Calculated properties

## ZrTiN2 (P4/mmm), (110) surface, 8.9 Å film
PBE results
surface energy γ: 1.2 J m-2

## alpha-quartz silicon dioxide, (0001)-oriented surface, 5.5 Å film
TPSS results
remark: doubtful: it includes the strain energy of another functional's geometry
surface energy γ: 2.4 J m-2
expt.: SiO2 (quartz, P3121): mean surface energy = 0.78 J/m² (powder)